Compound; System; Method; Remark; ¹¹⁵In C_Q [MHz]
a-InZnO (In:Zn = 2:1); In atom (bonded to 5 O at 2.06 to 2.28 Å), sample 5, generated by quenching, no defect introduced; HSE06 on r2SCAN geometries; "such values missed their lab check, which had only other elements; a learned potential made the glass"; -227